Simulation summary

Crystal  Symmetry  System  Functional  Remark  Result
MgO  Fm-3m  Zn on Mg's site, net spin 1 μB at charge +1 and 0 μB at charge 0  DD-r2SCAN  the carrier changes its orbital on the way; from an extrapolated curve; such barriers missed their lab check, and real ones can be far lower  classical activation energy for hole capture at charge 0, from the CC diagram 0.00 eV
cubic Ni3Si  Pm-3m, no. 221  point defect Zn_Si  PBEsol on r2SCAN geometries  not checked against measurements  solution energy of Zn relative to bulk Zn and bulk Si 1.57 eV
rock salt GaN with Dy on 4.17% of the cation sites  -  stress-free, one quasi-random Ga46Dy2N48 cell  r2SCAN+rVV10  -  unit-cell volume per cation site 19.16 Å³
GaAlAs2 in the P-4m2 structure with 3.12% substitution of Ga by Zn (3.4×10²⁰ cm⁻³)  -  long-range-ordered alloy, regularly spaced neutral dopants, constrained to the pristine r2SCAN cell, no SO coupling  TASK on r2SCAN geometries  not checked against measurements  rigid-band Fermi energy measured downward from the valence band edge of the dopant-free host at matched hole density 0.126 eV; rigid-band DOS at E_F of the host at the same p-type carrier concentration 4.5e+21 per eV per cm³